Compound & System & Functional & Remark & Activation barrier with respect to the separately adsorbed reactants [eV] \\
\hline
the reaction acac* + H2O* → Hacac* + OH* on Ru(0001) & Hacac: acetylacetone (enol), acac: acetylacetonate & rev-vdW-DF2 & this method missed its lab check & 0.18 \\
the reaction CH3CH* + O* → CH3C* + OH* on Rh(111) & - & rev-vdW-DF2 & this method missed its lab check; only an estimate, as no saddle converged & 0.77 \\
MoO$_2$F$_2$_ads + Si(CH$_3$)$_3$_ads → MoO$_2$F_ads + SiF(CH$_3$)$_3$_ads over Mo(110) & - & RPBE//rev-vdW-DF2 & a lower minimum lies just before the saddle; only an estimate, as no saddle converged; further bonds break past the saddle & 1.76 \\
reaction TiI4* + Al* → TiI3* + AlI* on Al-terminated γ-TiAl(110) & - & RPBE//rev-vdW-DF2 & may include the slab's own magnetism; an adsorbed state has a lower form, perhaps behind a barrier; DFT didn't follow the whole path & 0.20 \\
reaction Ir(CH2CHCHCH2)(Cp)* + O* → Ir(CH2CHCCH2)(Cp)* + OH* on Ir(211) & - & optB88-vdW//rev-vdW-DF2 & the same calculation in rev-vdW-DF2 missed its lab check; the barrier may be far too high, as the path may not begin at the reactant's lowest pose & 2.24 \\
CH$_3$CCH + O → CH$_2$CCH + OH reaction with all species adsorbed on W(110) & - & RPBE//rev-vdW-DF2 & - & 1.84 \\
surface reaction AlH(CH$_3$)$_2$I(ads) + ScI$_2$(ads) → Al(CH$_3$)$_2$I(ads) + ScHI$_2$(ads) on Al/Sc-terminated Al$_3$Sc(111) & - & RPBE//rev-vdW-DF2 & the barrier may be too low, as DFT didn't follow the whole path; a lower minimum lies just before the saddle & 0.06 \\
reaction Ti(CH3CH(CH3)O)4* + H* → Ti(CH3CH(CH3)O)3* + CH3CH(CH3)OH* on Si-terminated C49-TiSi2(021) (axes a < c < b) & - & RPBE//rev-vdW-DF2 & the saddle is only one stage's, and another may be higher; a lower path, on which other bonds change too, may exist; DFT didn't follow the whole path & 2.06 \\